{"formula": "TiSi", "sg": "Pnma", "case": "freestanding 1.02-nm-diameter nanowire oriented along the [100] direction, 36 atoms per unit cell, composition Ti18Si18", "xc": "PBEsol on rescaled r2SCAN geometries", "remark": "not checked against measurements", "energy per atom relative to the bulk crystal at 0 K [eV per atom]": 0.849, "surface excess energy based on nominal area at 0 K [J m⁻²]": 2.38}
{"formula": "Pt", "sg": "Fm-3m", "case": "tensile axis ∥ [100], all other σij = 0", "xc": "PBEsol", "remark": "the same calculation in r2SCAN missed its lab check; sensitive to the electronic smearing; in r2SCAN an instability sets in before the peak", "ideal tensile strength (first maximum of the true stress) [GPa]": 32.4}
{"formula": "corundum (Al2O3)", "case": "Mn on the Al site, charge -1, spin 5/2, about C3 symmetry, nucleus: Al with 6 O at 1.83 to 2.02 Å, 2.82 Å from the atom with the most spin, mean of 3 alike", "xc": "PBEsol on HSE06 geometries", "e²qQ/h of ²⁷Al [MHz]": 1.86, "∫(ρ↑ − ρ↓) dV over the atom's Voronoi cell [electrons]": 0.002}
{"formula": "IrF6 adsorbed on Si-terminated IrSi(011) (axes b < a < c) precovered with 7.6 CH3 per nm²", "case": "supercell area of 1.57 nm²", "xc": "RPBE//rev-vdW-DF2", "remark": "the same calculation in rev-vdW-DF2 missed its lab check on clean surfaces; the layer rearranges into a higher form than its reference, and a lower one may exist", "E_ads (negative if bound) [eV]": -0.87}
{"formula": "aqueous reaction CH3C(O)OOH + H12OSi6 (SMILES O[SiH]1[SiH2][SiH2][SiH2][SiH2][SiH2]1) → CH3COOH + H12O2Si6 (SMILES O[SiH]1O[SiH2][SiH2][SiH2][SiH2][SiH2]1)", "case": "1 M in pure H2O, no dissociation, no explicit solvent waters", "xc": "PBE0-D3(BJ)/SMD//B3LYP-D4", "remark": "checked against only a few measurements", "ΔG of reaction (25 °C) [kJ mol⁻¹]": -489.3}
{"formula": "In-Zn-O in the amorphous phase (In:Zn at. ratio 2:1)", "case": "O atom (bonded to 3 In and 1 Zn; 3.23 Å from the defect) at an O vacancy (charge +2; the missing O was bonded to 2 In and 1 Zn; nearest metals In at 2.4 Å, Zn at 2.6 Å, In at 2.8 Å, In at 3.0 Å and In at 3.1 Å)", "xc": "r2SCAN", "remark": "such values missed their lab check; a learned potential made the glass", "¹⁷O C_Q [MHz]": 1.99, "EFG tensor asymmetry": 0.65}
{"formula": "SiBr4_ads → SiBr3_ads + Br_ads on silicon-terminated Mo5Si3(110)", "xc": "optB88-vdW//rev-vdW-DF2", "remark": "the same calculation in rev-vdW-DF2 missed its lab check", "ETS − EIS, with the adsorbed reactant as initial state [eV]": 0.27, "ETS relative to the gas-phase reactant [eV]": -0.35}
{"formula": "Ru2Al3", "sg": "I4/mmm", "case": "vacancy-assisted Fe migration, Ru-site substitutional–vacancy pair, vacancy also on the Ru site", "xc": "PBEsol on r2SCAN geometries", "remark": "not checked against measurements", "vacancy–solute binding energy, positive for attraction [eV]": 0.19}
{"formula": "Si(100)-(2×1) with the dangling bond of each dimer atom saturated by H", "case": "band of the symmetric C-H stretch of CH3 bonded to C (6 modes per cell) at the reacting site after the step Si-H* + Hf(NEt2)4 → Si-Hf(NEt2)3* + HNEt2, 1.2 nm² surface cell", "xc": "PBEsol", "remark": "the product may have lower forms", "harmonic band position averaged over modes with intensities as weights [1/cm]": 2946}
{"formula": "monoclinic HfO2", "case": "N on the O site paired with the O vacancy, O sites: CN = 4 to Hf, d_avg = 2.20 Å, and CN = 4 to Hf, d_avg = 2.20 Å, M = 1 μB (q = 0), 0 μB (q = -1), metastable at q = 0", "xc": "HSE06", "remark": "such barriers missed their lab check, and real ones can be far lower", "classical barrier to electron trapping by the defect in charge state 0, from configuration-coordinate curves [eV]": 0.18, "Eb (Marcus), electron capture, q = 0 [eV]": 0.16}
{"formula": "Sb2Te3", "case": "Te knock-on, tetradymite structure, PKA bonded to 3 Sb, 140-atom supercell at 0 K, r2SCAN+rVV10 lattice, recoil along [0.09 0.91 -1 0.08], 16° from the nearest bond direction, impact parameter 0.8 Å with the Sb atom 2.9 Å ahead, single trajectory at 17.2 eV recoil energy", "xc": "r2SCAN molecular dynamics", "kinetic energy of the primary knock-on atom at 880.59 fs [eV]": 0.04}
{"formula": "β-Ga2O3", "case": "Mg on the Ga site paired with Sn on the Ga site, charge +1, spin 1/2, on the Ga site with 6 O at a mean 2.00 Å and the Ga site with 6 O at a mean 2.00 Å, about C1 symmetry, nucleus: Ga with 4 O at 1.81 to 1.92 Å, 1.92 Å from the atom with the most spin", "xc": "PBEsol on HSE06 geometries", "⁶⁹Ga quadrupolar coupling constant CQ [MHz]": 25.5, "∫(ρ↑ − ρ↓) dV over the atom's Voronoi cell [electrons]": -0.003}
{"formula": "SiO2 (amorphous, Si:OH = 6:1, model formula Si36O75H6)", "case": "reaction Si-OH + CH3OH → Si-OCH3 + H2O of one molecule with one Si-OH bond, at a 1.61 Å scissile bond chosen as representative, where the attacked silicon has 4 O ligands and the leaving oxygen binds 1 H and 1 Si at 123° to the bond", "xc": "rev-vdW-DF2 on r2SCAN+rVV10 geometries", "remark": "barely checked against measurements; the glass is a bond-switching model; probably about 0.2 eV too low, to judge by coupled cluster on molecules", "reaction barrier measured from the free molecule and the empty glass [eV]": 1.03}
{"formula": "the aqueous cleavage of the Ge-Si bond of Ge(OH)3-SiH3 (a cluster model of SiGe) by water (helped by H3PO4)", "case": "3 further explicit waters, etchant at 1 mol/L, an alternative to the lowest path found, associative path", "xc": "LC-ωPBE-D3(BJ)/SMD//B3LYP-D4", "remark": "this method missed its lab check; ωB97M-V's barriers for Ge and SiGe are far above those from measured etch rates", "largest free energy barrier at 25 °C measured from the reactants or any preceding minimum [kJ mol⁻¹]": 186.4}
{"formula": "InN (P63mc) with C on 6.25% of the In sites (2.0×10²¹ cm⁻³)", "case": "periodic array of neutral dopants, at the undoped r2SCAN lattice, site symmetry m, no spin-orbit coupling", "xc": "r2SCAN", "remark": "the same calculation in HSE06 missed its lab check; the host is distorted throughout the cell; the Fermi level is uncertain", "Fermi level relative to the valence band maximum [eV]": 1.751, "upward shift of the absorption onset energy [eV]": 1.950}
{"formula": "SiO2 on the (0001) and (000-1) surfaces of 4H-SiC", "case": "C atom (bonded to 1 C at 1.26 Å and 2 Si at 1.89 to 1.90 Å; bonded to the added C; 6.0 Å into the 4H-SiC from the interface at the Si face (0001) of 4H-SiC) at interstitial C (charge +2; 6.8 Å into the 4H-SiC from the interface at the Si face (0001) of 4H-SiC) in a stack", "xc": "HSE06", "remark": "one small model of the interface", "q_C (IAO, ground state) [e]": -0.30}
{"formula": "gas-phase dissociative electron attachment e⁻ + SiMe3(iBu) → SiMe3 + iBu⁻", "xc": "CCSD(T)//ωB97X-D3(BJ)", "remark": "not checked against measurements", "thermodynamic threshold energy at 0 K [eV]": 3.71}
{"formula": "amorphous In-Ga-Zn-O (In:Ga:Zn = 1:2:1)", "case": "In atom (neighbours O at 2.11, 2.12, 2.14 and 2.18 Å; H at 1.98 Å; nearest metal Ga at 3.18 Å; 1.98 Å from the defect) at an O vacancy holding one H (charge 0; as H on metal; the missing O was bonded to 1 In, 1 Ga and 1 Zn; nearest metals Zn at 1.7 Å, Ga at 2.0 Å, In at 2.6 Å, Ga at 3.1 Å and Ga at 3.3 Å)", "xc": "LAK on r2SCAN geometries", "remark": "a learned potential made the glass; it may ionize in a larger cell; this form is never the stable one in HSE06", "site-projected s spin magnetisation (PAW sphere) [electrons]": 0.035, "atomic p spin population (PAW sphere) [electrons]": 0.020, "nd↑ − nd↓ in the atom's PAW sphere [electrons]": 0.005}
{"formula": "ordered Hf0.5Zr0.5O2", "sg": "Pc", "case": "La on the Zr site paired with W on the Hf site, polar orthorhombic phase, Hf and Zr in alternate (001) planes, charge 0, spin 1/2, about C1 symmetry, nucleus: O with 1 W at 1.94 Å, 1 Zr at 2.24 Å and 1 Hf at 2.25 Å, 1.94 Å from the atom with the most spin", "xc": "PBEsol on HSE06 geometries", "¹⁷O isotropic hyperfine coupling constant [MHz]": 2.00, "A_dip(¹⁷O) (A∥ = A_iso + 2A_dip) [MHz]": -8.73, "oxygen-17 quadrupole coupling constant (QCC) [MHz]": 3.40, "∫(ρ↑ − ρ↓) dV over the atom's Voronoi cell [electrons]": 0.066}
{"formula": "a parallel bilayer of MoSi2N4 sliding from AbBcBbA BcCaCcB to AbBcBbA CaAbAaC stacking", "case": "sites lettered from the bottom, anions in capitals", "xc": "optB86b-vdW", "remark": "not checked against measurements; this method probably binds layers somewhat too strongly", "interlayer binding energy per unit area [meV Å⁻²]": 26.75, "barrier to relative in-plane translation of the layers [meV per unit cell]": 11.58, "area-normalized sliding barrier [meV Å⁻²]": 1.587}
{"formula": "Co(acac)3 adsorbed on Co/Si-terminated CoSi(100) precovered with 1.9 N(CH3)2 per nm²", "case": "1.56 nm² cell, acac: acetylacetonate", "xc": "RPBE//rev-vdW-DF2", "remark": "the same calculation in rev-vdW-DF2 missed its lab check on clean surfaces", "E_ads (negative if bound) [eV]": 2.84, "change in adsorption energy relative to the clean surface (positive = weaker binding) [eV]": 2.05}
{"formula": "cleavage of the Si–Si bond in the Si cluster model SiH(SiH3)2-SiH3 by aqueous OH⁻", "case": "associative pathway, 3 additional explicit waters, etchant concentration 1 mol/L", "xc": "ωB97M-V/C-PCM//B3LYP-D4", "remark": "this method missed its lab check", "largest free energy barrier at 25 °C measured from the reactants or any preceding minimum [kJ mol⁻¹]": 48.9, "log10 of the per-bond transition state theory rate in s⁻¹ at 25 °C in 1 M etchant": 4.2}
{"formula": "amorphous Si3N4 with 4.3 NH2 and 4.3 NH per nm²", "case": "band of the rock of NH2 bonded to Si (mixed with the motion of the slab's own bonds; Si-N stretch of NH2 bonded to Si; the lower in wavenumber of 2 such; 4 modes per cell) at the reacting site before the step N-H* + HfCl4 → N-HfCl3* + HCl, 1.2 nm² cell", "xc": "r2SCAN+rVV10", "remark": "one small patch, and a learned potential made the glass", "fraction of the band's vibrational character from the assigned motion [%]": 49}
{"formula": "amorphous In-Ga-Zn oxide (In:Ga:Zn = 2:1:3)", "case": "In atom (neighbours O at 2.13, 2.19, 2.19, 2.22 and 2.23 Å; H at 1.97 Å; nearest metal Zn at 2.96 Å; 1.97 Å from the defect) at an O vacancy holding one H (charge +1; as H on metal; the missing O was bonded to 4 In; nearest metals In at 2.1 Å, In at 2.2 Å, In at 2.4 Å, In at 2.7 Å and Zn at 3.0 Å)", "xc": "LAK ΔSCF on r2SCAN geometries", "remark": "not checked against measurements; a learned potential made the glass; without the cell's charged background, about 0.2 eV higher per unit of positive charge", "XPS chemical shift ΔEb of the In 3d level relative to its mean in the defect-free film [eV]": -0.24}